* CuInSe$_{2}$(110) with a ZrMo$_{2}$O$_{8}$(001) overlayer: r2SCAN+rVV10 with HSE06 band edges ΔE$_{v}$ (ZrMo$_{2}$O$_{8}$ relative to CuInSe$_{2}$) -3.50 eV, ΔE$_{c}$ (ZrMo$_{2}$O$_{8}$ relative to CuInSe$_{2}$) 0.0858 eV
* YTaO$_{4}$(010) with a B$_{4}$C(010) overlayer: r2SCAN+rVV10 with HSE06 band edges ΔE$_{v}$ (B$_{4}$C relative to YTaO$_{4}$) 2.43 eV, ΔE$_{c}$ (B$_{4}$C relative to YTaO$_{4}$) 0.583 eV